First-principles data

With PET-OMat-S (machine-learned potential), we obtain for Ni₃TiGeSi₃ [Pm, #6] ((001)-plane biaxial strain: +4.5%) (remark: doubtful: it relaxed to a cell whose proportions differ from the given one's by over 8%) an energy difference ΔE with respect to the unstrained lattice of 13.92 meV per atom and an average of the two in-plane principal stresses (tension taken as positive) of 2.564 GPa.